Simulation summary

Task: estimate the B2GP-PLYP-D3(BJ)//ωB97X-D3(BJ) result for the gas-phase dissociative ionization e⁻ + MoF3(NH2) → MoF3 + NH2⁺ + 2 e⁻ (remark: not checked against measurements).
Answer: Eth (thermochemical, 0 K) 14.00 eV

Q: What does PBEsol ΔSCF on r2SCAN+rVV10 geometries give for a Si atom (in C3H9OSi; bonded to O and 2 C, and to O of the surface) of the adsorbed product of the step O-H* + SiMe3(OMe) → O-SiMe2(OMe)* + CH4 on amorphous SiO2 with 4.1 OH per nm² (coverage 0.69 per nm²) (remark: not checked against measurements; one small patch, and a learned potential made the glass; the surface is metastable, as it has a lower form; the product may have lower forms)?
A: The core-level Si 2p3/2 binding-energy shift (relative to Si bonded to O and 3 C in gaseous SiMe3(OMe)) is 0.96 eV.

Q: What does ωB97M-V//ωB97X-D3(BJ) give for the reactant complex of the gas-phase protolysis Pt(acac)2 + N2H4 → Pt(NH2NH)(acac) + Hacac (singlet; Hacac: acetylacetone (enol), acac: acetylacetonate) (remark: not checked against measurements)?
A: The relative enthalpy at 298 K (vs. separated reactants) is -26.6 kJ/mol.

Q: What does TASK give for an O vacancy with added N near the interface of amorphous HfO2 on amorphous In2O3 (5.4 Å into the amorphous HfO2 from interface 1) (remark: one site in one model; includes a wider rearrangement of the stack; the same calculation in HSE06 missed its lab check)?
A: The defect level (+3/+1) above EV of a-In₂O₃ is 1.01 eV and the defect level (+1/-1) above EV of a-In₂O₃ is 1.17 eV.

Task: estimate the collision-limit rate theory on PW6B95-D3(BJ)//ωB97X-D3(BJ) result for the ligand-exchange pathway from MoCl₄ + BH₃ to MoHCl₃ + BH₂Cl in the gas phase (remark: not checked against measurements; no saddle was found, and the real rate may be far lower).
Answer: log10 of the upper-bound bimolecular rate constant in cm³/(molecule·s) at 100 °C (high-pressure limit) -9.5, log10 of the upper-bound bimolecular rate constant in cm³/(molecule·s) at 200 °C (high-pressure limit) -9.3, log10 of the upper-bound bimolecular rate constant in cm³/(molecule·s) at 300 °C (high-pressure limit) -9.2 and log10 of the upper-bound bimolecular rate constant in cm³/(molecule·s) at 400 °C (high-pressure limit) -9.2

Q: What does r2SCAN+rVV10 give for Br2 adsorbed on TiN(111), with a full layer of NH in the places of the next N (coverage 1.08 per nm², reacted: split into Br (on Ti) and Br (unbound), 1 Br-Br bond opened) (remark: an idealized termination)?
A: The d_min(Br_ads-Ti_surf) is 2.35 angstrom and the shortest H···Br hydrogen-bond distance (surface N-H donor) is 2.24 angstrom.

Q: What does GGA-PBEsol give for monoclinic (P21/c) Hf0.5Zr0.5O2 with Sr on 3.12% of the cation sites and compensating vacancies on 1.56% of the O sites (clamped to the polar phase's (111) plane at +3% biaxial strain, in its own lowest orientation, one quasi-random Zr16Hf15SrO63 cell) (remark: not checked against measurements)?
A: The shortest edge length of the pseudo-cubic unit cell is 4.981 angstrom, the intermediate pseudo-cubic cell parameter is 5.154 angstrom and the longest pseudocubic lattice constant is 5.346 angstrom.

Q: What does rev-vdW-DF2 give for the reaction C₂H₅* + O* → C₂H₄* + OH* on the Cu(111) surface?
A: The transition-state C–H bond length for the bond being broken is 1.28 angstrom, the forming H-O bond distance at the TS is 1.31 angstrom, the ν‡ (magnitude of the imaginary frequency, fixed slab) is 1159 cm⁻¹, the net atomic Bader charges summed over the adsorbate in the transition state is -0.79 e and the zero-point energy correction to the forward activation energy is -0.13 eV.

Task: estimate the r2SCAN on r2SCAN+rVV10 geometries result for a Cl atom (in Cl3Si; bonded to Si; one of 3 alike) of the adsorbed product of the step Si-H* + SiCl4 → Si-SiCl3* + HCl on Si(100)-(2×1), with one H on each dimer atom (coverage 0.85 per nm²) (remark: the product may have lower forms).
Answer: ground-state partial charge on Cl from Bader analysis -0.74 e, QTAIM charge of Cl in the presence of the core hole, including the hole's charge 0.01 e and Bader electrons gained by the adsorbate upon core-hole creation (overestimates the charge transfer) 0.35

Task: estimate the r2SCAN-D4/SMD//B3LYP-D4 result for the aqueous reaction H3PO4 + Hf(OH)3(NHHf(OH)3) → P(O)(OH)2(OHf(OH)3) + Hf(OH)3(NH2) (undissociated molecules at 1 mol/L in pure water, no explicit solvent) (remark: checked against only a few measurements).
Answer: free energy of reaction ΔGr (T = 25 °C) -84.6 kJ/mol

Q: What does LAK on r2SCAN geometries give for an O atom (bonded to 4 In and 1 Zn at 2.09 to 2.51 Å) in amorphous indium zinc oxide with an atomic In:Zn ratio of 2:1 (defect-free, quenched sample 1) (remark: such values missed their lab check; a learned potential made the glass)?
A: The ¹⁷O NMR quadrupolar coupling parameter C_Q is 1.50 MHz.

Task: estimate the DD-RSH-CAM result for Zn in an interstitial position in rutile germania [P4₂/mnm].
Answer: r_min(Zn–O), charge state q = +2 1.84 angstrom and r_min(Zn–O), charge state q = +1 1.83 angstrom